Calculated properties

We ran RPBE on r²SCAN+rVV10 geometries on a shorted metal-ferroelectric-metal structure of Pca2_1 ZrO2(001) with N-terminated VN(111) as top and bottom electrodes (8 cation planes thick, rock-salt VN strained to fit the film, abrupt single-domain model, polarization counted from cubic fluorite) (remark: the same calculation in HSE06 missed its lab check; the electrode is strained by up to 5.0%; an electrode reconstructed) and found that its electron barrier (interface that the polarization points toward) is 2.54 eV and its hole barrier (interface that the polarization points toward) is 1.45 eV.